Computed values

Task: estimate the DFT (PBEsol) result for BaSe2S (P-421m).
Answer: minimum optical phonon frequency ω_min at the Γ point (imaginary modes negative) 62.96 cm⁻¹

Q: What does PET-MAD-S 1.6 (machine-learned potential) give for Zr3S (#63)?
A: The minimum optical phonon frequency ω_min at the Γ point (imaginary modes negative) is 101.6 cm⁻¹.

Task: estimate the DFT (PBEsol) result for SrNi2Si2N (I4/mmm).
Answer: minimum optical phonon frequency ω_min at the Γ point (imaginary modes negative) 132.7 cm⁻¹

Task: estimate the PET-OMat-S (machine-learned potential) result for Al2Co2Ti (#107).
Answer: minimum optical phonon frequency ω_min at the Γ point (imaginary modes negative) 154.1 cm⁻¹

Q: What does DFT (PBEsol) give for Mo2WSi6 (#69)?
A: The minimum optical phonon frequency ω_min at the Γ point (imaginary modes negative) is 153.6 cm⁻¹.

Task: estimate the PET-MAD-S 1.6 (machine-learned potential) result for CaBaTe4 (#125).
Answer: minimum optical phonon frequency ω_min at the Γ point (imaginary modes negative) 37.30 cm⁻¹

Q: What does PET-MAD-S 1.6 (machine-learned potential) give for Ru2Y3Ge4 (#12)?
A: The minimum optical phonon frequency ω_min at the Γ point (imaginary modes negative) is 86.02 cm⁻¹.

Task: estimate the PET-OMAD-S (machine-learned potential) result for Ru2TaGe (#139).
Answer: minimum optical phonon frequency ω_min at the Γ point (imaginary modes negative) 135.4 cm⁻¹

Q: What does PET-OMat-S+D3(BJ) (machine-learned potential) give for CdTlRbSe2 (#12)?
A: The minimum optical phonon frequency ω_min at the Γ point (imaginary modes negative) is 23.50 cm⁻¹.

Q: What does PET-OMat-S (machine-learned potential) give for HgNaPS4 (#82)?
A: The minimum optical phonon frequency ω_min at the Γ point (imaginary modes negative) is 21.82 cm⁻¹.

Task: estimate the PET-OMAD-S (machine-learned potential) result for Ta4CS5 (#12).
Answer: minimum optical phonon frequency ω_min at the Γ point (imaginary modes negative) 76.88 cm⁻¹

Task: estimate the PET-OMAD-S (machine-learned potential) result for Pt2Hf (#139).
Answer: minimum optical phonon frequency ω_min at the Γ point (imaginary modes negative) 94.75 cm⁻¹

Q: What does DFT (PBEsol) give for BaCa3Ge2 (Pmc21)?
A: The minimum optical phonon frequency ω_min at the Γ point (imaginary modes negative) is 57.27 cm⁻¹.

Task: estimate the EAM (force field) result for Co3Pt4Cu (P4/mmm).
Answer: minimum optical phonon frequency ω_min at the Γ point (imaginary modes negative) 51.10 cm⁻¹

Q: What does EAM (force field) give for Ag7Au2 (#189)?
A: The minimum optical phonon frequency ω_min at the Γ point (imaginary modes negative) is 22.52 cm⁻¹.

Task: estimate the DFT (PBEsol) result for AlAg6 (#139).
Answer: minimum optical phonon frequency ω_min at the Γ point (imaginary modes negative) 53.35 cm⁻¹

Task: estimate the SevenNet-0 (machine-learned potential) result for Hf2TiIrO8 (Cmm2).
Answer: minimum optical phonon frequency ω_min at the Γ point (imaginary modes negative) 89.07 cm⁻¹

Task: estimate the MACE-MPA-0 (machine-learned potential) result for Co2SrN2 (#140).
Answer: minimum optical phonon frequency ω_min at the Γ point (imaginary modes negative) 53.65 cm⁻¹

Q: What does PET-OMAD-S (machine-learned potential) give for MoW4Nb (#156)?
A: The minimum optical phonon frequency ω_min at the Γ point (imaginary modes negative) is 139.2 cm⁻¹.

Task: estimate the MACE-MPA-0 (machine-learned potential) result for NbTaSc2Ge2 (#115).
Answer: minimum optical phonon frequency ω_min at the Γ point (imaginary modes negative) 106.9 cm⁻¹

Q: What does MACE-MPA-0 (machine-learned potential) give for Hf3Ti2C5 (Immm)?
A: The minimum optical phonon frequency ω_min at the Γ point (imaginary modes negative) is 125.9 cm⁻¹.

Q: What does MACE-MPA-0 (machine-learned potential) give for GaAg2Ca4 (#166)?
A: The minimum optical phonon frequency ω_min at the Γ point (imaginary modes negative) is 56.75 cm⁻¹.

Task: estimate the DFT (PBEsol) result for YPd6Zn5 (Cmmm).
Answer: minimum optical phonon frequency ω_min at the Γ point (imaginary modes negative) 83.27 cm⁻¹

Q: What does PET-OMat-S (machine-learned potential) give for Co3RbO6 (#12)?
A: The minimum optical phonon frequency ω_min at the Γ point (imaginary modes negative) is 36.27 cm⁻¹.

Q: What does EAM (force field) give for Ni8Ta5 (#166)?
A: The minimum optical phonon frequency ω_min at the Γ point (imaginary modes negative) is -50.41 cm⁻¹.

Task: estimate the MACE-MPA-0 (machine-learned potential) result for RhAsTe (#14).
Answer: minimum optical phonon frequency ω_min at the Γ point (imaginary modes negative) 72.45 cm⁻¹

Q: What does MACE-MPA-0 (machine-learned potential) give for Ru6V5Mg (#71)?
A: The minimum optical phonon frequency ω_min at the Γ point (imaginary modes negative) is 109.6 cm⁻¹.

Q: What does PET-OMat-S (machine-learned potential) give for Ti4AuC2Sb (P-6m2)?
A: The minimum optical phonon frequency ω_min at the Γ point (imaginary modes negative) is 65.17 cm⁻¹.

Q: What does PET-MAD-S 1.6 (machine-learned potential) give for AlInPt4Y2 (#164)?
A: The minimum optical phonon frequency ω_min at the Γ point (imaginary modes negative) is 61.68 cm⁻¹.

Task: estimate the SevenNet-l3i5 (machine-learned potential) result for BaMgAg (P4/nmm).
Answer: minimum optical phonon frequency ω_min at the Γ point (imaginary modes negative) 49.28 cm⁻¹

Task: estimate the DFT (PBEsol) result for La6PtSe5 (C2/m).
Answer: minimum optical phonon frequency ω_min at the Γ point (imaginary modes negative) 69.23 cm⁻¹

Task: estimate the DFT (PBEsol) result for Ni6GeTe2 (#107).
Answer: minimum optical phonon frequency ω_min at the Γ point (imaginary modes negative) 74.17 cm⁻¹